Calculated properties

zinc-blende gallium(III) phosphide, O-for-P substitution, charge 0, spin 1/2, about C3v symmetry, nucleus: P with 4 Ga at 2.35 to 2.39 Å, 4.42 Å from the atom with the most spin, mean of 6 alike
functional: DD-PBE0 on HSE06 geometries
net spin on the atom (in its Voronoi cell): 0.009 electrons

amorphous phase of In-Ga-Zn-O with 2:3:1 cation stoichiometry, O atom (bonded to 1 In, 1 Ga and 1 Zn at 1.85 to 2.07 Å), quenched structure 2, no defects
functional: r2SCAN
remark: such values missed their lab check; a learned potential made the glass
quadrupole coupling C_Q of ¹⁷O: 6.51 MHz
field-gradient asymmetry η: 0.42

amorphous phase of In-Ga-Zn-O with 10:1:1 cation stoichiometry, In atom (bonded to 6 O at 2.13 to 2.41 Å), quenched structure 3, no defects
functional: HSE06 on r2SCAN geometries
remark: such values missed their lab check, which had only other elements; a learned potential made the glass; the sign means little, as η is near 1
quadrupole coupling C_Q of ¹¹⁵In: 80 MHz

amorphous Al2O3 with 7.2 F per nm², surface Al atom (bonded to F and 3 O, and to O of the adsorbate; 1.5 Å below the adsorbate-free surface's top heavy atom) beside intact adsorbed acetylacetone (enol), coverage 0.90 per nm²
functional: r2SCAN on r2SCAN+rVV10 geometries
remark: one small patch, and a learned potential made the glass; the surface is metastable, as it has a lower form
Bader charge of Al (ground state): 2.53 e
Bader charge of Al (with the core hole, counting its charge): 2.99 e

amorphous phase of In-Ga-Zn-O with 1:3:6 cation stoichiometry, Zn atom (neighbours O at 1.87, 1.92 and 1.95 Å; nearest metal Zn at 2.86 Å; 2.2 Å from the defect) at an O vacancy (charge +1; the missing O was bonded to 1 Ga and 3 Zn; nearest metals Zn at 1.7 Å, Zn at 1.9 Å, Zn at 2.2 Å, Zn at 2.9 Å and Ga at 2.9 Å)
functional: r2SCAN
remark: not checked against measurements; a learned potential made the glass; the isotropic part lacks core polarization; this form is never the stable one in HSE06
isotropic ⁶⁷Zn hyperfine coupling: 82.0 MHz
principal ⁶⁷Zn hyperfine value (smallest in size): 72.0 MHz
principal ⁶⁷Zn hyperfine value (middle in size): 76.0 MHz
principal ⁶⁷Zn hyperfine value (largest in size): 97.0 MHz

gaseous Ir(CO)3, name: tricarbonyliridium
functional: ωB97X-D3(BJ)
zero-point energy: 0.657 eV
lowest harmonic wavenumber: 40 cm-1
highest harmonic wavenumber: 2199 cm-1

elementary step Rh(CH₂CHCH₂)(CH₂CCH₂)* → Rh(CH₂CHCH₂)* + CH₂CCH₂* on Si-terminated RhSi(011) in the MnP structure (b < a < c setting)
functional: optB88-vdW//rev-vdW-DF2
remark: the same calculation in rev-vdW-DF2 missed its lab check
activation barrier from the adsorbed reactant: 0.94 eV

rhodium metal (Fm3̄m, #225), Sn replacing Rh at the coherent twin interface with (111) twin plane
functional: r2SCAN
remark: not checked against measurements
segregation energy (on the site nearest the fault plane, negative if bound): -0.043 eV
segregation energy (on the lowest site near the fault, negative if bound): -0.058 eV

SiH₃F(a) → SiH₃(a) + F(a) on the Si-terminated (111) face of TiSi₂, Strukturbericht C54
functional: r2SCAN+rVV10//rev-vdW-DF2
remark: not checked against measurements
reaction energy (each species adsorbed separately): 0.05 eV

amorphous In-Ga-Zn oxide (In:Ga:Zn = 1:1:2), O atom (bonded to 2 In, 1 Ga and 1 Zn; 2.99 Å from the defect) at interstitial H (charge -1; as H on metal; nearest metals Zn at 1.5 Å, In at 2.0 Å, In at 3.3 Å, Zn at 3.6 Å and In at 3.7 Å)
functional: HSE06 on r2SCAN geometries
remark: such values missed their lab check; a learned potential made the glass; usually not the lowest form at this charge; includes a lasting rearrangement of the glass; the sign means little, as η is near 1
quadrupole coupling C_Q of ¹⁷O: 1.50 MHz

vitreous HfSiO₄, reaction Hf-O + H2 → Hf-H + H-O of one molecule with one Hf-O bond, state: product, site: one 2.1 Å bond selected for low TS energy, attacked Hf neighbours: 5 O, leaving O neighbours: 3 Hf, angles to the bond at O: 97°, 108°
functional: r2SCAN+rVV10
remark: a learned potential made the glass; the attacked bond doesn't fully break
Bader charge of the attacked Hf: 2.52 e
Bader charge of the leaving O: -1.33 e
Bader charge of the molecule's attacking H: -0.53 e
Bader charge of the transferred H: 0.66 e

the gas-phase dissociation BiMe2 → BiMe + CH3
functional: CCSD(T)//ωB97X-D3(BJ)
remark: not checked against measurements
bond dissociation energy at 0 K: 1.70 eV

Si-Si oxidation in the Si(SiH₃)F₂-SiH₃ silicon cluster model by HOCl(aq), reactants plus 3 explicit H2O, etchant conc. 1 M, multistep oxidative route
functional: DLPNO-CCSD(T)/CBS//B3LYP-D4 plus ωB97M-V/SMD solvation
remark: this method missed its lab check
Gibbs energy barrier at 25 °C (largest rise from the reactants or any minimum reached first): 68.0 kJ/mol
log10 of the Eyring rate per bond in s⁻¹ (25 °C, 1 mol/L of etchant): 0.9

silicon carbide (F4̄3m, #216), Bi replacing Si at the coherent twin interface with (111) twin plane, rotation twin, q = +1
functional: HSE06 on r2SCAN geometries
remark: not checked against measurements
segregation energy (on the site nearest the fault plane, negative if bound, from the side of the polar fault on which the guest's energy is lower): 0.066 eV
segregation energy (on the lowest site near the fault, negative if bound, from the side of the polar fault on which the guest's energy is lower): -0.003 eV

O-site N dopant in amorphous InGaZnO (In/Ga/Zn = 2/1/1), on the site of the oxygen atom that had bonds of 1.84, 1.86 and 2.14 Å to Ga, Zn and In, E_F at the bottom of the conduction band, with respect to ½N₂ and ½O₂
functional: HISS
remark: a learned potential made the glass; not checked against measurements, and a related check on crystals missed; a single hole may be bound too weakly; one site in one model
formation energy (charge 0): 4.67 eV

amorphous HfO2 with 6.7 OH per nm², butanal adsorbed, 1.19 nm² cell
functional: r2SCAN+rVV10
remark: one patch of a glass that a learned potential made
change in the cell's dipole moment on adsorption (positive if its positive end points outward): 0.19 e Å
zero-point correction to the adsorption energy: 0.05 eV
harmonic entropy of adsorption (250 °C, 1 bar): -183 J/(mol K)

CH₃C(O)CHC(O)CHO adsorbate on Cu(111)
functional: rev-vdW-DF2
shortest bond from adsorbate O to surface Cu: 1.99 Å
shortest bond from adsorbate C to surface Cu: 2.16 Å
longest C-C bond length within the adsorbate: 1.51 Å
longest C-O bond length within the adsorbate: 1.34 Å

alpha-quartz silicon dioxide (P3₂21, #154), Al-for-Si substitution adjacent to a C-for-Si substitution, charge +1, spin 1, about C1 symmetry, nucleus: Al with 4 O at 1.68 to 1.81 Å, part of the defect, 3.56 Å from the atom with the most spin
functional: HSE06
remark: the isotropic part lacks core polarization
principal ²⁷Al hyperfine value (smallest in size): -13.0 MHz
principal ²⁷Al hyperfine value (middle in size): -13.4 MHz
principal ²⁷Al hyperfine value (largest in size): -14.3 MHz

CCCCC(ads) → CCC(ads) + C2(ads) on Al₃Ti(110) with Al termination
functional: r2SCAN+rVV10//rev-vdW-DF2
remark: the same calculation in rev-vdW-DF2 missed its lab check
activation barrier from the adsorbed reactant: 1.04 eV

tantalum metal (Im3̄m, #229), La replacing Ta at the coherent twin interface with (112) twin plane, after shear displacement parallel to the boundary plane, starting from the ideal structure
functional: r2SCAN
remark: not checked against measurements
segregation energy (on the site nearest the fault plane, negative if bound): -0.111 eV
segregation energy (on the lowest site near the fault, negative if bound): -0.119 eV

Hf₀.₅Zr₀.₅O₂, tetragonal, S.G. P42/nmc, 25% of cation sites occupied by Ge, unstressed, disorder represented by a single Hf₁₂Zr₁₂Ge₈O₆₄ quasirandom cell
functional: LDA
remark: the same calculation in r2SCAN+rVV10 missed its lab check; the monoclinic phase is strongly distorted; the tetragonal cell is distorted, and is tetragonal only on average
energy relative to the monoclinic phase: -6.3 meV per formula unit

an extra Ca atom in amorphous sp²-bonded BN, charge 0, mean over cells' lowest sites
functional: r2SCAN
remark: the glass is a bond-switching model; the guest binds to a flaw of the glass in some cells
Bader charge of Ca: 1.57 e
net spin moment: 0 μB

fragmentation Ta(NH)Cl₃(a) → TaCl₃(a) + NH(a) on (101̄1)-oriented ε-TaN with nitrogen termination
functional: rev-vdW-DF2
remark: the saddle has no imaginary mode on a rigid slab; the barrier may be too low, as DFT didn't follow the whole path
Ta-N distance in the transition state (breaking bond): 3.17 Å
net Bader charge on the adsorbate in the transition state: -0.99 e
zero-point correction to the forward barrier: -0.04 eV

short-circuited Ru(0001)/Pca2_1-Hf₀.₅Zr₀.₅O₂(111)/Ru(0001) heterostructure, 6 cation planes thick, ordered alloy, hcp Ru strained to fit the film, abrupt single-domain model, polarization counted from cubic fluorite, with La in place of all the outermost cations and 1/2 O removed for each outermost cation at its top interface, polarized away from the top interface, at the interface that the polarization points toward
functional: r2SCAN+rVV10
remark: not checked against measurements
areal density of contacts from the film's O to the electrode's Ru: 6.6 per nm²
shortest length of contacts from the film's O to the electrode's Ru: 2.04 Å
mean length of contacts from the film's O to the electrode's Ru: 2.08 Å
areal density of contacts from the film's Zr to the electrode's Ru: 17.7 per nm²
shortest length of contacts from the film's Zr to the electrode's Ru: 2.97 Å
mean length of contacts from the film's Zr to the electrode's Ru: 3.42 Å

vitreous LaAlO₃, reaction La-O + HF → La-F + H-O of one molecule with one La-O bond, a single bond of length 2.53 Å selected for low TS energy, target La bound to 6 O, departing O bound to 1 Al plus 3 La at 96°, 98° and 174° from the bond
functional: PBE0-D3(BJ) on r2SCAN+rVV10 geometries
remark: a learned potential made the glass
computed gap of the cell at Γ (before the molecule comes): 6.00 eV

Ga_N in free-standing monolayer h-BN
functional: r2SCAN+rVV10
remark: the conduction band edge is a weakly bound state; such values missed their lab check
transition level below conduction band (+1/0): 4.13 eV
transition level below conduction band (0/-1): 1.30 eV

baddeleyite (zirconium dioxide), F-for-O substitution, q = +1, 3-coordinate O site, point group C1
functional: PBEsol at r2SCAN's lattice
mean distance from F to 2 Zr neighbours (for the defect's F): 2.186 Å

amorphous indium zinc oxide with an atomic In:Zn ratio of 1:3, O atom (neighbours Zn at 1.97 Å (which has 4 O), Zn at 2.07 Å (5 O), In at 2.17 Å (6 O), In at 2.24 Å (6 O); H at 2.12 Å; 2.12 Å from the defect) at interstitial H (charge 0; as H on metal; nearest metals Zn at 1.7 Å, Zn at 2.1 Å, Zn at 2.8 Å, Zn at 3.0 Å and Zn at 3.1 Å)
functional: LAK on r2SCAN geometries
remark: a learned potential made the glass; the structure isn't a minimum in HSE06; this form is never the stable one in HSE06
isotropic ¹⁷O hyperfine coupling: -64.0 MHz
principal ¹⁷O hyperfine value (smallest in size): -44.0 MHz
principal ¹⁷O hyperfine value (middle in size): -44.0 MHz
principal ¹⁷O hyperfine value (largest in size): -104 MHz

isolated neutral Kr–Os atom pair, most stable electronic state found within the spin-unrestricted approach
functional: scalar-relativistic r2SCAN
net number of unpaired spins (0.35 Å apart): 2
net number of unpaired spins (0.4 Å apart): 0.00
net number of unpaired spins (0.45 Å apart): 0.00
net number of unpaired spins (0.5 Å apart): 0.00
net number of unpaired spins (0.6 Å apart): 0.00
net number of unpaired spins (0.7 Å apart): 0.00

gas-phase dissociative ionization e⁻ + WO2(OMe)2 → WO(OMe)2⁺ + O + 2 e⁻
functional: B2GP-PLYP-D3(BJ)//ωB97X-D3(BJ)
remark: not checked against measurements
thermochemical threshold energy at 0 K: 14.21 eV

amorphous InGaZnO4 of low density (5.53 g/cm³), O atom (bonded to 1 Ga and 2 Zn; 3.69 Å from the defect) at interstitial H (charge -1; as a hydroxyl; nearest metals Zn at 2.5 Å, Zn at 2.5 Å, Zn at 2.7 Å, Zn at 3.2 Å and Zn at 3.6 Å)
functional: r2SCAN
remark: not checked against measurements; a learned potential made the glass; it may ionize in a larger cell; metals trap two of the electrons, and in HSE06 such forms are almost never as stable as charge +1; includes a lasting rearrangement of the glass; without the cell's charged background, about 0.2 eV higher per unit of positive charge; with the core hole its sign may differ
initial-state O 1s binding-energy shift (relative to its element's mean in the defect-free film): -0.42 eV
initial-state O 1s binding-energy shift (relative to the same atom without the defect): 0.04 eV

the aqueous cleavage of the Si-O bond of Si(OH)3-OCH3 (a cluster model of deposited SiO2) by HF2⁻, 3 further explicit waters, etchant at 1 mol/L, an alternative to the lowest path found, associative path
functional: r2SCAN-D4/SMD//B3LYP-D4
remark: this method missed its lab check
Gibbs energy barrier at 25 °C (largest rise from the reactants or any minimum reached first): 57.6 kJ/mol